Computed values

## Al2Se2Te (I4_1md, #109), -1.5% uniaxial strain parallel to [100]
r2SCAN meta-GGA results
lattice constant c: 10.84 Å
density: 3.932 g/cm³
mean distance to the nearest neighbour: 2.446 Å
shortest distance from Te to its first shell of neighbours: 2.561 Å
longest distance from Te to its first shell of neighbours: 2.571 Å
mean transverse strain: 0.283 %

## MnHgCl2 (manganese mercury chloride) (C2/m, #12)
DFT (PBEsol) results
remark: doubtful
lattice constant c: 9.525 Å

## AlGaP2O8 (Cm, #8)
r2SCAN meta-GGA results
remark: doubtful: two programs disagree under PBEsol
lattice constant c: 7.419 Å

## tetragonal BaO2 (I4/mmm), -0.75% uniaxial strain along [001]
r2SCAN meta-GGA results
remark: doubtful: two programs disagree under PBEsol
lattice constant c: 6.807 Å
mean distance to the nearest neighbour: 1.873 Å
shortest distance from Ba to its first shell of neighbours: 2.664 Å
expt.: unstrained BaO2 (I4/mmm): a = 3.807, c = 6.83 Å

## AlB2-type ZrB2, biaxially strained by -0.5% in the (10-10) plane
r2SCAN meta-GGA results
lattice constant c: 3.535 Å
density: 6.125 g/cm³
mean distance to the nearest neighbour: 2.061 Å
shortest distance from Zr to its first shell of neighbours: 2.539 Å
longest distance from Zr to its first shell of neighbours: 2.544 Å
strain normal to the (10-10) plane: 0.149 %
expt.: unstrained ZrB2 (P6/mmm): density = 6.1 g/cm³ (theoretical density); unstrained ZrB2 (hexagonal, P6/mmm): a = 3.2, c = 3.5 Å

## BaIrSiO6 (P312, #149), -2% uniaxial strain parallel to [11-20]
r2SCAN meta-GGA results
lattice constant c: 5.832 Å
density: 6.086 g/cm³
mean distance to the nearest neighbour: 1.900 Å
shortest distance from O to its first shell of neighbours: 1.780 Å
longest distance from O to its first shell of neighbours: 1.934 Å
mean transverse strain: 0.698 %

## ZrCuSi (zirconium copper silicide) (P-6m2, #187)
r2SCAN meta-GGA results
remark: doubtful: two programs disagree under PBEsol
lattice constant c: 3.626 Å

## BSi2As (I-42d), -0.5% biaxial strain in the (100) plane
HSE06 hybrid DFT results
lattice constant c: 9.979 Å
density: 3.673 g/cm³
mean distance to the nearest neighbour: 2.108 Å
shortest distance from Si to its first shell of neighbours: 2.017 Å
longest distance from Si to its first shell of neighbours: 2.017 Å
strain normal to the (100) plane: 0.308 %